Simulation summary

Compound	Space group	Theory	Remark	Formation energy [eV/atom]
Ti5In3	Cmmm, no. 65	r²SCAN	doubtful: it includes the strain energy of another functional's geometry	-0.17
MoAl5	R-3c, no. 167	PET-MAD-S 1.6 (machine-learned potential)	-	-0.26
FeCoPI	Pmm2	LDA	-	-0.19
VRe	R-3m, no. 166	RPA@r2SCAN	-	0.05
Mg6S2SeTe3	P3m1, no. 156	r²SCAN	-	-1.27
Mg3Cu4Sn	I4/mmm	LDA	-	-0.02
TaTi2SiC4	P3m1, no. 156	GGA-PBEsol	-	-0.06
Ta3NbSn2Se12	P1, no. 1	MACE-MPA-0 (machine-learned potential)	doubtful: it relaxed to a cell whose proportions differ from the given one's by over 8%	-0.51